Computed values

Y3Ir3Zn [Cmcm, #63] was studied in r²SCAN, where its σ_abs/V for a small spherical nanoparticle in water at λ = 400–700 nm equals 16 μm²/μm³ and its σ_abs/V for a small spherical nanoparticle in water at λ = 700–1350 nm equals 4.5 μm²/μm³.
Within r²SCAN, RaCrN3 [P21/m, #11] is found to have a calculated bandgap energy of 0.00 eV.
Within r²SCAN, Ca8AgSn2 [C2/m] is found to have an atomic volume of 32.5 Å3/atom.
BiMgCo3O8 [R-3m, #166] was studied in r2SCAN+U, where its mean Bi Bader volume equals 14.8 Å³, its mean Mg Bader volume equals 4.5 Å³, its mean Co Bader volume equals 7.1 Å³ and its mean O Bader volume equals 13.1 Å³.
Sb2TeS2 [R-3m, #166] was studied in r2SCAN+rVV10, where its energy separation between the two highest valence bands equals 0.27 eV.
Within r²SCAN, Li2Mg2NiPtIn2 [P-4m2] is found to have a worst-axis resistivity scaling figure of merit ρ_0 × λ of 11.3 ×10⁻¹⁶ Ω m².
AlCrTe4 [P2/m, #10] was studied in r2SCAN+rVV10, where its Al 3p partial density of states at the Fermi level per eV per Al atom equals 0.090, its Cr 3d partial density of states at the Fermi level per eV per Cr atom equals 0.36, its Te 5s partial density of states at the Fermi level per eV per Te atom equals 0.011 and its Te 5p partial density of states at the Fermi level per eV per Te atom equals 0.81.
RbPb2PuBr8 [P2/m] was studied in r2SCAN+U, where its valence band edge splitting ΔE_v between spin channels equals 0.52 eV and its fully spin-polarised energy range at the bottom of the conduction band equals 1.05 eV.
CsHF3 [P21/c, #14] was studied in r²SCAN, where its effective mass of holes in the b direction equals 3.8 m_e and its hole mass 29° off [101] equals 37 m_e.
Within r2SCAN+SOC, Fe5Se4 [I4/m, #87] is found to have a Se orbital magnetic moment (spin quantization axis along c) of 0.000 μB and an orbital moment of Se for a-axis magnetisation of -0.004 μB.
Within r²SCAN, Mn3Pd6Zn [P-1, #2] is found to have a number of electrons in occupied 3d states per Mn atom of 5.4, an occupied Mn 3d band centre relative to E_F of -3.18 eV, a number of electrons in occupied 4d states per Pd atom of 9.4, an occupied Pd 4d band centre relative to E_F of -2.88 eV, a number of electrons in occupied 3d states per Zn atom of 10 and an occupied Zn 3d band centre relative to E_F of -7.12 eV.
Ag5In2O6 [P-31m, #162] was studied in r²SCAN, where its Im ε_inter at ħω = 3 eV equals 3.1 and its Im ε_inter at ħω = 5 eV equals 3.6.